DFT results

tetragonal Ti₂NiPd₉ intermetallic (P4/mmm) by DFT-r2SCAN -> Ti 3d orbital occupancy per atom 2.6, centre of gravity of the occupied Ti 3d states with respect to the Fermi energy -2.57 eV, Ni 3d orbital occupancy per atom 8.6, centre of gravity of the occupied Ni 3d states with respect to the Fermi energy -2.48 eV, Pd 4d orbital occupancy per atom 9.3, centre of gravity of the occupied Pd 4d states with respect to the Fermi energy -3.01 eV
BaAu4Al8Si (I4/mmm) by DFT-r2SCAN -> nearest-neighbour Au–Al distance 2.60 Å, nearest-neighbour Al–Si distance 2.62 Å, nearest-neighbour Ba–Si distance 3.34 Å
LaAgGa3 (I4mm) by DFT-r2SCAN -> plasma energy ħω_p 4.29 eV, RMS Fermi velocity 6.87 ×10⁵ m/s, bulk resistivity × electron mean free path 20.1 ×10⁻¹⁶ Ω m², smallest intraband plasma frequency 3.57 eV, maximum Drude plasma frequency 4.61 eV, best-axis ρλ 17.5 ×10⁻¹⁶ Ω m²
orthorhombic La₂CuTiS₅ (lanthanum copper titanium sulfide) (Cmc2₁) by DFT-r2SCAN -> net spin moment 0.00 μB/atom